## C<sub>8</sub>H<sub>5</sub>ClN<sub>4</sub> (P-1), biaxially strained by -0.5% in the (001) plane
rVV10 results
electron effective mass: 1.62 mₑ

## EuFCl (P4/nmm)
r²SCANh results
computed E<sub>gap</sub>: 1.8 eV

## MgZn2Cl6 (C2/m)
rVV10 results
B<sub>0</sub>: 27 GPa

## ordered AgIn<sub>0.25</sub>Ga<sub>0.25</sub>Al<sub>0.5</sub>S<sub>2</sub> (Amm2)
r²SCAN results
electron effective mass: 0.22 mₑ

## C<sub>10</sub>H<sub>12</sub>P<sub>2</sub>O<sub>4</sub> (P-1), P = 0.5 GPa
SOGGA11 results
hole conductivity effective mass (directional harmonic mean): 2.481 mₑ

## Sn<sub>3</sub>Pb<sub>4</sub>Te<sub>7</sub> (R3m)
SevenNet-0 (machine-learned potential) results
Hill shear modulus: 21.82 GPa
Young's modulus (Voigt–Reuss–Hill average): 55.21 GPa
C11: 67.31 GPa
C12: 19.50 GPa
C13: 30.99 GPa
C33: 55.52 GPa

## Y<sub>6</sub>GeTe<sub>3</sub>Se<sub>2</sub> (C2/m)
r²SCAN results
N(E) within ~0.4 eV of E<sub>F</sub>: 0.396 states/eV per atom
Hill shear modulus: 41.50 GPa
Young's modulus (Voigt–Reuss–Hill average): 103.7 GPa
VRH Poisson's ratio: 0.250
speed of sound (longitudinal, polycrystalline): 4.598 km s⁻¹
polycrystalline transverse sound velocity: 2.656 km s⁻¹

## VTiCSi (P-3m1), -0.8% uniaxial deformation along [0001]
AM05 results
average volume per atom: 12 A^3/atom

## NiCo<sub>8</sub>Rh<sub>2</sub> (C2/m)
HSE results
net magnetization: 1.7 Bohr magnetons per atom

## Al<sub>2</sub>ZnSe<sub>4</sub> (R-3m), (0001) plane strained biaxially by +3%, remaining dimensions unchanged
HSE06+D3 results
mean nearest-neighbour distance: 2.405 angstrom
smallest first-neighbour distance of aluminum: 2.300 angstrom
longest Al bond length in the first coordination shell: 2.499 angstrom

## Mo<sub>2</sub>VS<sub>4</sub>Te<sub>2</sub> (P3m1), fixed WMo<sub>2</sub>S<sub>4</sub>Te<sub>2</sub> cell
HSE06+D3(BJ) results
largest on-site spin moment: 1.300 Bohr magnetons

## Cu<sub>2</sub>CaSiSe<sub>3</sub>Te (Ama2)
GGA-PBEsol results
energy relative to the Cm ordering with 54% unlike pairs: 13.98 meV atom⁻¹